Calculated properties

PET-OMat-S (machine-learned potential) predicts that Mg2ZnCdO4 (P-4m2) has a volume of 13.4 Å³/atom.